ZrS2 [Pca21] by PET-MAD-S 1.6 (machine-learned potential) → energy difference ΔE with respect to the Fm-3m phase -197.4 meV per atom
ZrHfSiGeTe₈, 2D sheet, uniaxial Δa/a_0 = +1%, with a the shortest lattice vector by PBE → electron band mass 0.43 m0